orthorhombic MgLaLuO4 (Aem2, #39), at 6 GPa / r²SCAN / longest distance from Mg to its first shell of neighbours 2.048 Å / change in volume -3.909 %
triclinic Mg3ZnPb2S4Se2 (P1, #1) / HSE06 / longest distance from Mg to its first shell of neighbours 2.632 Å